Formula & Space group & Case & Functional & Remark & Result \\
\hline
cubic Rb2LiInF6 & Fm-3m, No. 225 & Ba-for-Rb substitution, substitution level 1/8 & HSE06 & doubtful: the moment doesn't fit the electron count, so bands are partly filled on this k-mesh & computed max. energy gap near EF 7.166 eV; computed occupied-unoccupied gap 0.000 eV; M_tot per cell 0.750 μ_B; largest local magnetic moment (spin contribution) 0.076 μ_B \\
rhombohedral HfTa2NbC4 & R3m, No. 160 & - & PBEsol & - & atomic volume 11.2 Å³ per atom \\